According to r2SCAN+rVV10, Ba3SnS4 [No. 160] has a computed band gap of 1.65 eV. At the DFT-r2SCAN level, RbTlCl2 [No. 225] shows an electronic permittivity by r2SCAN of 3.62. According to DFT-HSE06, LiGaSi2N4 [No. 7] has a computed band gap of 5.37 eV. According to r2SCAN+rVV10, palladium diarsenide [No. 15] has a magnetic moment of 0.00 μB/atom. At the r2SCAN+rVV10 level, Sr4SbAsO [No. 107] shows a magnetic moment of 0.00 μB/atom. At the DFT-HSE06 level, Mg7HgTa4O18 [No. 143] shows a computed band gap of 4.28 eV. Experimentally, CaTiO3 (Pnma) has a band gap of 3.4 eV. According to DFT-HSE06, post-perovskite calcium titanium oxide has a computed band gap of 3.60 eV. At the DFT-r2SCAN level, CaZnPCl [P63mc] shows an electronic permittivity of 5.81.